ωB97M-V//r2SCAN+rVV10 with a CCSD(T) cluster correction gives the reaction O-H* + O-Sn(NMe2)3* → (O)2Sn(NMe2)2* + HNMe2 (later ligand exchange; following O-H* + Sn(NMe2)4 → O-Sn(NMe2)3* + HNMe2; the grafted Sn is bonded to one O of the surface) on amorphous SiO2 with 4.1 OH/nm² (1.45 nm² cell) (remark: r2SCAN+rVV10 missed its lab check on barriers; one patch of a glass that a learned potential made) a reaction barrier of 0.51 eV, a ΔE‡_rev (adsorbed products) of 0.97 eV and a ΔE‡_overall, largest rise from any state to a subsequent one, desorption step included of 0.91 eV. RPBE//r2SCAN+rVV10 gives the etch step F2(g) → F (on a further Si) + F (on its neighbour Ge and a further Si), with the surface's Ge-Si parted (the first reaction of F2 near the Si-Ge back bond of (*Ge)2SiF2; once the site has reacted with 1 F2; Ge in place of two of the site's Si neighbours) on Si(100)-(2×1):F with one F on each dimer atom (1.18 nm² cell) (remark: r2SCAN+rVV10 missed its lab check on barriers; another bond may react more easily; the saddle may be that of another motion) an activation energy Ea, referenced to the adsorbed state of 0.10 eV, an energy of the transition state relative to the isolated reactants of 0.26 eV, an Eb,rev of 4.99 eV and a highest overall barrier between any state and a later state on the energy profile of 0.26 eV.